First-principles data

We ran r²SCAN ΔSCF on r²SCAN+rVV10 geometries on a surface W atom (bonded to 2 O and 10 W, and to N of the adsorbate; 1.1 Å below the adsorbate-free surface's top heavy atom) beside the adsorbed product of the step N2H4 → NHNH2* + H* (N2H4 dissociates at a bond to H) on W(110), with half a layer of O in threefold hollows (2×1) (coverage 0.88 per nm²) (remark: its lab check passed, but had no case like this; the product may have lower forms) and found that its core-level W 4f7/2 binding energy (from the Fermi level, calibrated to one measured line) is 31.84 eV, its core-level W 4f7/2 binding-energy shift (relative to the substrate's own line) is 0.44 eV, its initial-state part of the W 4f7/2 shift (relative to the substrate's own line) is 0.53 eV and its final-state (screening) part of the W 4f7/2 shift (relative to the substrate's own line) is -0.09 eV.